CaAu2Sn7 in I4/mmm, +1.5% uniaxial strain along [001] by MS0 -> density of electronic states g(E) within roughly 0.2 eV on either side of the Fermi level 0.406 states/eV per atom
Sr2Ca2PBiO in I4mm, tetragonal by HSE06 -> calculated minimum direct band gap 1.565 eV